## Cd1 Mg1 Sc8 Zr2 (I4/mmm, tetragonal), (110) biaxial strain, ε = +1.6%
r²SCAN results
unit-cell parameter a: 4.595 Å
cell length c: 27.59 Å
mass density: 3.871 g/cm³
average nearest-neighbor distance ⟨d_NN⟩: 3.185 Å
d_min(Mg–first shell): 3.161 Å
maximum first-shell bond length around magnesium: 3.290 Å

## Hf1 S4 Se2 Sn2 (Cm, monoclinic), (001) biaxial strain, ε = +1.2%
r²SCAN+D3(BJ) results
unit-cell parameter a: 19.57 Å
unit-cell parameter b: 3.742 Å
cell length c: 6.017 Å
mass density: 5.292 g/cm³
average nearest-neighbor distance ⟨d_NN⟩: 2.580 Å
d_min(S–first shell): 2.525 Å

## Au1 Cu4 Hf1 (F4̄3m, cubic), at 8 GPa
r²SCAN results
unit-cell parameter a: 6.793 Å
mass density: 13.34 g/cm³
average nearest-neighbor distance ⟨d_NN⟩: 2.537 Å
d_min(Hf–first shell): 2.817 Å
maximum first-shell bond length around hafnium: 2.942 Å
relative change in volume ΔV/V_0: -4.098 %

## K4SeSO6 (P3m1)
r²SCAN results
unit-cell parameter a: 6.047 Å
cell length c: 6.971 Å
mass density: 2.734 g/cm³
average nearest-neighbor distance ⟨d_NN⟩: 2.023 Å
average distance from K to its 6 nearest neighbors: 2.870 Å

## In4AsPBi2 (I-4)
r²SCAN results
unit-cell parameter a: 6.391 Å
cell length c: 12.64 Å
mass density: 6.325 g/cm³
average nearest-neighbor distance ⟨d_NN⟩: 2.676 Å
d_min(P–first shell): 2.588 Å
maximum first-shell bond length around phosphorus: 2.588 Å

## Cu2HgSnSe2Te2 (C2)
r²SCAN results
unit-cell parameter a: 13.32 Å
unit-cell parameter b: 6.064 Å
cell length c: 6.054 Å
mass density: 6.515 g/cm³
average nearest-neighbor distance ⟨d_NN⟩: 2.522 Å
conventional unit-cell parameter β: 116.4 °

## CaMgS2 (R-3m)
PBEsol results
unit-cell parameter a: 3.828 Å
cell length c: 18.71 Å
mass density: 2.695 g/cm³
average nearest-neighbor distance ⟨d_NN⟩: 2.670 Å
shortest distance between magnesium and a neighbouring atom: 2.633 Å

## Zr3TiP2Se4 (Pm)
r²SCAN+D3(BJ) results
unit-cell parameter a: 6.376 Å
unit-cell parameter b: 3.683 Å
cell length c: 9.383 Å
mass density: 5.413 g/cm³
average nearest-neighbor distance ⟨d_NN⟩: 2.597 Å
conventional unit-cell parameter β: 103.1 °

## CsK2As (Fm-3m)
HSE06 results
unit-cell parameter a: 8.329 Å
mass density: 3.288 g/cm³
average nearest-neighbor distance ⟨d_NN⟩: 3.607 Å

## t-hafnium oxide
r²SCAN results
unit-cell parameter a: 3.561 Å
cell length c: 5.174 Å
mass density: 10.65 g/cm³
average nearest-neighbor distance ⟨d_NN⟩: 2.051 Å
average distance from Hf to its 4 nearest neighbors: 2.051 Å
experiment: HfO2 (phase not stated): density = 10.2 g/cm³

## 2H delafossite copper aluminum oxide, (112̄0) biaxial strain, ε = -2%
r²SCAN results
unit-cell parameter a: 2.809 Å
cell length c: 11.09 Å
mass density: 5.288 g/cm³
average nearest-neighbor distance ⟨d_NN⟩: 1.839 Å
d_min(Cu–first shell): 1.830 Å
maximum first-shell bond length around copper: 1.830 Å
experiment: unstrained CuAlO2 (delafossite, 2H, P63/mmc): a = 2.863, c = 11.314 Å; unstrained CuAlO2 (rhombohedral, R-3m): density = 5.104 g/cm³ (X-ray)

## CaRh2GaSi (I4mm), at 5 GPa
r²SCAN results
unit-cell parameter a: 4.103 Å
cell length c: 9.911 Å
mass density: 6.840 g/cm³
average nearest-neighbor distance ⟨d_NN⟩: 2.513 Å